Computed values

| compound | space group | method | remark | formation energy from the elements [eV atom⁻¹] |
|---|---|---|---|---|
| Zn2HgPSb | P4mm, #99 | DFT (LDA) | - | 0.1 |
| Ti2WSiO8 | Pm, #6 | DFT-r2SCAN | - | -2.9 |
| Pt2PbS2Te | P-4m2, #115 | DFT-PBE | - | -0.3 |
| YSc2InN4 | Cm | DFT-PBEsol | - | -1.4 |
| TiSi5C6 | R3, #146 | PET-OMAD-S (machine-learned potential) | - | -0.2 |
| Cu3TaTi2 | P3m1, #156 | DFT-PBEsol | doubtful: it includes the strain energy of another functional's geometry | 0.2 |
| Li4Hg2SiGeO8 | Pm | DFT-PBE | doubtful: it includes the strain energy of another functional's geometry | -1.7 |
| ordered Sn0.3Si0.7 | R3m, #160 | r2SCAN+rVV10 | - | 0.2 |
| ordered MgS0.8Se0.2 | R3m, #160 | DFT (LDA) | doubtful: it includes the strain energy of another functional's geometry | -1.5 |
| In2HgTe4 | Aem2, #39 | DFT-PBEsol | - | -0.2 |
| NbZrPb2O6 | I4mm, #107 | DFT-PBE | - | -2.2 |
| NbW3Si8 | Immm | DFT-r2SCAN | - | -0.3 |